First-principles data

Task: estimate the r²SCAN result for AgCaAlTe3 (P1).
Answer: volume per atom 31.6 Å3/atom

Task: estimate the SCAN+rVV10 result for HfZrRu2Bi2 (P-4m2).
Answer: volume per atom 21.4 Å3/atom

Q: What does PBEsol give for CdHgZn2Te4 (Cm)?
A: The volume per atom is 31.0 Å3/atom.

Task: estimate the PBEsol+D3 result for Hg2GeSiAs4 (I-4, #82) (-1% [001] uniaxial strain).
Answer: volume per atom 23.9 Å3/atom

Q: What does PBEsol give for HgMg2Te3 (Cc, #9)?
A: The volume per atom is 33.7 Å3/atom.

Task: estimate the SevenNet-0 (machine-learned potential) result for LuCu4In (F-43m).
Answer: volume per atom 15.4 Å3/atom

Q: What does PET-OMAD-S (machine-learned potential) give for Cd3S2Se (Immm, #71)?
A: The volume per atom is 20.6 Å3/atom.

Task: estimate the PET-MAD-S 1.6 (machine-learned potential) result for SnGe5N8 (F-43m) (+0.8% biaxial strain in the (001) plane).
Answer: volume per atom 10.5 Å3/atom

Task: estimate the MACE-MPA-0 (machine-learned potential) result for Ir4SbAs3Te4 (Cm, #8).
Answer: volume per atom 21.7 Å3/atom

Task: estimate the PBEsol result for Mg2Pd3Sb (P-3m1).
Answer: volume per atom 16.3 Å3/atom

Q: What does rSCAN give for Nb2WB6 (R-3m)?
A: The volume per atom is 9.0 Å3/atom.

Q: What does PBEsol give for CuNb8 (I4/mmm, #139)?
A: The volume per atom is 16.9 Å3/atom.